Simulation summary

At the GGA-PBEsol level, NbFe3 (space group Fm-3m) shows an average volume per atom of 12 Å^3/atom.